Q: What does DFT (PBE) give for hexagonal lanthanum oxide (P-3m1) (external pressure of 3 GPa)?
A: The lattice constant a is 3.918 Å, the lattice constant c is 6.083 Å, the density is 6.690 g/cm³ and the mean distance to the nearest neighbour is 2.427 Å.
Experiment gives La2O3 (P-3m1) at ambient pressure a density of 6.51 g/cm³ (theoretical full density). Experiment gives La2O3 (hexagonal La2O3 type, P-3m1) at ambient pressure a = 3.93, c = 6.12 Å (X-ray diffraction).

Q: What does PET-OMat-S (machine-learned potential) give for orthorhombic ordered Zr<sub>0.5</sub>Hf<sub>0.5</sub>Si<sub>0.5</sub>Ge<sub>0.5</sub> (Pmm2) (remark: without LO-TO splitting)?
A: The top optical phonon is 332 cm-1.

Task: estimate the Tersoff (force field) result for orthorhombic ordered Ge<sub>0.3</sub>Si<sub>0.7</sub> (Imm2) (-1.6% biaxial strain parallel to (001)).
Answer: energy relative to the unstrained cell 4.969 meV/atom and mean in-plane stress, positive in tension -2.418 GPa

Task: estimate the BLYP result for cubic ordered Mg<sub>0.75</sub>Cd<sub>0.25</sub>O (Pm-3m) (-2% biaxial strain parallel to (001)).
Answer: energy relative to the unstrained cell 7.235 meV/atom and mean in-plane stress, positive in tension -5.265 GPa

Q: What does DFT (PBE) give for Fe3Co2Pd5 (C2/m)?
A: The lattice constant a is 13.69 Å, the lattice constant b is 3.794 Å, the lattice constant c is 5.368 Å, the density is 9.950 g/cm³, the mean distance to the nearest neighbour is 2.661 Å and the β of the conventional cell is 101.8 °.

Q: What does DFT (LDA) give for hexagonal SnGe<sub>2</sub> (P6/mmm)?
A: The volume is 21 Å³/atom.

Q: What does hybrid DFT (HSE06) give for a sheet of ZrTiSn2S8 (+3% biaxial strain in its plane)?
A: The computed band gap is 1.1 eV.

Task: estimate the DFT (PBEsol) result for In3AlSb4 (P3m1).
Answer: lattice constant a 4.536 Å, lattice constant c 14.93 Å, density 5.358 g/cm³ and mean distance to the nearest neighbour 2.763 Å

Task: estimate the DFT (PBEsol) result for hexagonal Ba<sub>2</sub>CuS<sub>3</sub> (P-6) (external pressure of 1.5 GPa).
Answer: largest spin moment on one atom 0.000 μB

Task: estimate the DFT (PBEsol) result for orthorhombic ordered Sn<sub>0.25</sub>Si<sub>0.75</sub> (Fmm2) (+0.75% biaxial strain parallel to (010)).
Answer: lowest optical phonon at the zone centre (negative if imaginary) 88.28 cm⁻¹

Q: What does DFT (LDA) give for cubic Ge<sub>2</sub>ZrSnO<sub>6</sub> (Fm-3m)?
A: The energy of formation is -1.9 eV/atom.

Q: What does DFT (PBEsol) give for Ta3Li (Pm-3n)?
A: The computed band gap is 0.0 eV.

Q: What does PBEsol+D3(BJ) give for trigonal ordered In<sub>0.5</sub>Al<sub>0.5</sub>Sb (P3m1) (ε_[11-20] = -1%, uniaxial) (remark: doubtful: the gap is so narrow that the bands may be inverted)?
A: The mean electron mass is 0.03 m_e.

Task: estimate the LAK result for hexagonal LaRu<sub>3</sub>As<sub>2</sub> (P6/mmm) (remark: doubtful: it includes the strain energy of another functional's geometry).
Answer: energy of formation -0.6 eV/atom

Task: estimate the r²SCAN+rVV10 result for monoclinic ordered Ta<sub>0.5</sub>Nb<sub>0.5</sub>As<sub>0.375</sub>P<sub>0.625</sub> (Pm).
Answer: density of states within about 0.4 eV of the Fermi level 0.200 states/eV per atom

Task: estimate the DFT (PBEsol) result for Mn2SeTe (P-4m2) (on the lattice of Cd2SeTe) (remark: without LO-TO splitting).
Answer: top optical phonon 168 cm-1

Q: What does DFT (LDA) give for Mo3ReS4Se4 (No. 156)?
A: The density of states within about 0.4 eV of the Fermi level is 0.263 states/eV per atom.

Q: What does MACE-MPA-0 (machine-learned potential) give for monoclinic W<sub>12</sub>Pt<sub>2</sub>AgAl (P2/m)?
A: The lowest optical phonon at the zone centre (negative if imaginary) is 23.23 cm⁻¹.

Task: estimate the DFT (PBEsol) result for CrNbTe4 (Cmmm).
Answer: energy of formation -0.1 eV/atom

Q: What does DFT (PBE) give for delafossite AuAlO<sub>2</sub> (R-3m)?
A: The volume is 11 Å³/atom.

Q: What does DFT (PBEsol) give for rhombohedral ordered Ge<sub>0.4</sub>Si<sub>0.6</sub> (R-3m)?
A: The volume is 21 Å³/atom.

Task: estimate the DFT (r2SCAN) result for trigonal PtCu (P3m1) (+1.5% biaxial strain parallel to (0001)).
Answer: volume 14 Å³/atom

Q: What does DFT (LDA) give for trigonal Cd6SeSTe4 (P3, trigonal) (uniaxially strained by -2.4% along [1-100]) (remark: doubtful: the gap is so narrow that the bands may be inverted)?
A: The hole mass (harmonic mean over directions) is 0.112 m_e.

Q: What does DFT (PBE) give for tetragonal Sr<sub>2</sub>ZrSnO<sub>6</sub> (P4/mbm)?
A: The computed band gap is 2.7 eV.